DFT results

formula  space group  case  functional  result
LaSc2Al3  No. 123  (110) surface, 9.8 Å film  HSE06  electron work function 3.11 eV
La3AuGa3Ge2  P-62m  (10-10) surface, 12.6 Å film  r2SCAN+D3(BJ)-ATM+SOC  density of states within about 0.2 eV of the Fermi energy 0.383 states/eV per atom